DFT results

rev-vdW-DF2 run on free-standing single layer of 1T-SnS2 with one adsorbed yttrium atom (remark: such values missed their lab check) finished: transition level above valence band (+2/+1) = -0.35 eV, transition level below conduction band (+2/+1) = 1.83 eV, transition level relative to the vacuum level (+2/+1) = -7.29 eV
PBEsol on HSE06 geometries run on alpha-quartz silica (space group #154), B-for-Si substitution neighboring a P-for-Si substitution, charge +1, spin 1/2, about C1 symmetry, nucleus: Si with 4 O at 1.59 to 1.67 Å, 1.67 Å from the atom with the most spin finished: net spin on the atom (in its Voronoi cell) = -0.003 electrons